Computed values

r²SCAN+rVV10 predicts that an isolated W adatom on Cu(111) whose top layer contains Pb at a fraction of 1/4 (remark: the adatom is metastable, as it's lower once it enters or rearranges the surface; functionals disagree on its spin; the added element's arrangement is assumed) has a nearest-neighbor Cu distance at the lowest-energy site of 2.46 Å, an adatom height at the lowest-energy site, relative to the outermost atom of the clean surface of 0.86 Å, a Bader charge at the lowest-energy site of 0.24 e and an abs(μ_spin) on the adatom (Hirshfeld, lowest site) of 1.83 Bohr magnetons.